First-principles data

Q: What does r²SCAN give for the Σ5 (310)[001] symmetric tilt CSL boundary in L1₂ Al₃Sc with Al substituted by Mn (one solute atom per 1.06 nm²) (remark: not checked against measurements)?
A: The E_seg,min (from a substitutional site in bulk Al₃Sc, negative if bound) is -1.12 eV.